Calculated properties

- Mg2Cd3S3Se2 [Imm2]: DFT-HSE06 distance from cadmium to the furthest atom in its first coordination sphere 2.643 Å
- Cu2ZnCdGa2S6 [P1], under biaxial strain of +1.2% in the (001) plane: DFT-HSE06 distance from cadmium to the furthest atom in its first coordination sphere 2.610 Å, strain component in the direction normal to (001) -0.765 %
- MgCd3Se4 (magnesium cadmium selenide) [C2/m], uniaxial strain ∥ [100]: +3%: DFT-HSE06 distance from cadmium to the furthest atom in its first coordination sphere 2.873 Å, average lateral strain -0.822 %
- Cd3Sn2Se2Te3 [C2/m], under biaxial strain of -1.5% in the (001) plane: DFT-r2SCAN distance from cadmium to the furthest atom in its first coordination sphere 3.107 Å, strain component in the direction normal to (001) 1.501 %